First-principles data

At the RPBE level, the Σ5 (430)/(100)[001] asymmetric tilt grain boundary in bcc Mo (remark: not checked against measurements) shows a work of separation of 3.93 J/m².
At the DFT-PBEsol level, the Σ7 (111) twist grain boundary in fluorite CoSi2 (remark: not checked against measurements; may include another fault beside the boundary; a lower structure may exist) shows a work of separation of 2.42 J/m².
At the DFT-r2SCAN level, the fcc Cu(111)/H (12 atoms/nm²)/fcc Cu(111) interface (bottom-up layer sequence, 0° between close-packed rows, leads aligned with one another) (remark: this method missed its lab check; an idealized interface) shows a work of separation (at the weakest cut) of 1.81 J/m².
According to RPBE, the Σ33 (225)[1-10] symmetric tilt grain boundary in fcc Ir (remark: not checked against measurements) has a work of separation of 4.04 J/m².
At the DFT-PBEsol level, the [1-10](1 1 10) symmetric tilt grain boundary in C11b-type MoSi2 (remark: not checked against measurements) shows a work of separation of 3.36 J/m².
According to RPBE, the Σ9(111)/(-1-15)[1-10] asymmetric tilt grain boundary of fcc rhodium (remark: not checked against measurements) has a work of separation of 2.92 J/m².
At the DFT-PBEsol level, the (10-11) TB in WC-type MoP (remark: not checked against measurements) shows a work of separation of 3.64 J/m².
According to DFT-PBEsol, the Σ39 (111) twist grain boundary in fcc Al (remark: not checked against measurements) has a work of separation of 1.68 J/m².
According to RPBE, the Σ37 (750)[001] symmetric tilt grain boundary in bcc W (remark: not checked against measurements) has a work of separation of 4.66 J/m².
At the RPBE level, the (40-43) symmetric tilt boundary about the [1-210] axis in hexagonal close-packed Ru (remark: not checked against measurements) shows a work of separation of 4.03 J/m².
According to DFT-r2SCAN, the Σ19 (532)[-111] symmetric tilt grain boundary in diamond-cubic Si (remark: not checked against measurements) has a work of separation of 2.46 J/m².
According to RPBE, the Σ57 (227)[1-10] symmetric tilt grain boundary in CsCl-type RuAl (remark: not checked against measurements) has a work of separation of 3.16 J/m².
According to RPBE, the (103)[010] symmetric tilt grain boundary in θ-CuAl2 (remark: not checked against measurements) has a work of separation of 1.70 J/m².
According to DFT-PBEsol, the Σ57 (871)[-111] symmetric tilt grain boundary in bcc Ta (remark: not checked against measurements; may depend on the cell's size) has a work of separation of 4.51 J/m².
According to RPBE, the Σ9 (552)/(-1-12)[1-10] asymmetric tilt grain boundary in CsCl-type RhAl (remark: not checked against measurements) has a work of separation of 2.36 J/m².